Computed values

rev-vdW-DF2 run on decomposition of adsorbed TiF4 to adsorbed TiF3 and adsorbed F on silicon-terminated C54 TiSi2(111) with 17.6 preadsorbed titanium atoms per square nanometer, simulation cell of 1.36 nm² in the surface plane (remark: the saddle has no imaginary mode on a rigid slab) finished: transition-state Ti–F bond length for the bond being broken = 2.21 Å, net Bader charge of the adsorbate at the transition state = -1.83 e, ZPE correction to Ea,fwd = -0.01 eV
rev-vdW-DF2 run on the reaction Ti(NH2)(HF)F2* → Ti(NH2)F2* + HF* on N/Ti-terminated TiN(100) (remark: freeing the products takes more than this barrier; a reactant or product has no intact minimum) finished: transition-state Ti–F bond length for the bond being broken = 3.26 Å, ν‡ (magnitude of the imaginary frequency, fixed slab) = 35 cm^-1, net Bader charge of the adsorbate at the transition state = -0.37 e, ZPE correction to Ea,fwd = 0.01 eV
rev-vdW-DF2 run on TiF4* + AlI2* ⟶ AlFI2* + TiF3* step at the Al-terminated γ-TiAl (110) slab finished: transition-state Ti–F bond length for the bond being broken = 2.69 Å, length of the forming F-Al bond in the transition state = 2.04 Å, ν‡ (magnitude of the imaginary frequency, fixed slab) = 95 cm^-1, net Bader charge of the adsorbate at the transition state = -2.65 e, ZPE correction to Ea,fwd = -0.03 eV